Hg2AsF (R3m) was studied in PBE, where its volume equals 26.8 Å³/atom.
CdSiBi$_2$ (#156) was studied in MACE-MPA-0 (machine-learned potential), where its shear modulus (Hill average) equals 2.11 GPa, its Young's modulus (Hill average) equals 6.18 GPa, its elastic constant C11 equals 29.86 GPa, its elastic constant C12 equals 28.31 GPa, its elastic constant C13 equals 27.72 GPa and its elastic constant C33 equals 44.73 GPa.
Within PBE, the lead iron bismuth oxide Pb$_2$FeBiO$_6$ (#225) (at 7.5 GPa) (remark: not the ground state) is found to have a calculated band gap of 0.00 eV.
Within PBE, silver indium oxide (AgInO$_2$) (#156) (at 4 GPa) is found to have a lattice constant a of 3.489 Å, a lattice constant c of 6.133 Å, a density of 6.541 g/cm³, a mean distance to the nearest neighbour of 2.108 Å and a mean distance from the Ag site to its 4 nearest neighbours of 2.285 Å.